crystal & space group & theory & bulk modulus [GPa] \\
\hline
perovskite ScVO3 & - & r2SCAN+U & 202 \\
C6H8O4Zn & #13 & r2SCAN+rVV10 & 22 \\
Y2InSe & Cmcm & r2SCAN+rVV10 & 73 \\
ZnSeO4 & I-4 & DFT (r2SCAN) & 18 \\
Ca2P & #225 & r2SCAN+rVV10 & 50 \\
C14H14Cl2N4Zn & #4 & r2SCAN+rVV10 & 14 \\
ZnMnTeO6 & P-31c & r2SCAN+U & 151 \\
C6H16CoN10O8 & #2 & r2SCAN+rVV10 & 28 \\